According to PBEsol on r2SCAN geometries, interstitial Li at the (111) extrinsic stacking fault in silicon carbide (SiC) [F-43m, No. 216] (charge +1) (remark: not checked against measurements) has a ΔE_seg (most stable site in or adjacent to the polar fault vs. the side where the guest is lower in energy, < 0 if bound) of 0.124 eV.

According to r2SCAN+rVV10 on rescaled rev-vdW-DF2 geometries, Si in place of one Co atom 0.1 Å below the Co/Si-terminated CoSi(100) surface (remark: the same calculation in rev-vdW-DF2 missed its lab check on pure metals; the slab may have a lower magnetic state; run without spin, though it may be magnetic) has an energy of the impurity at this site relative to the same kind of site 4.3 Å deep (negative means more stable here) of -2.20 eV.

At the r2SCAN level, Nb on Ru's site at the I1 stacking fault on (0001) in Ru [P63/mmc] (remark: not checked against measurements) shows an E_seg at the site nearest the fault plane, negative for binding of -0.179 eV.